ScTa6Ge (Cmcm, No. 63) by r2SCAN meta-GGA → average volume per atom 18.4 A^3/atom
NbO(SeO3)F (Pca21, No. 29) by r2SCAN+rVV10 → average volume per atom 13.9 A^3/atom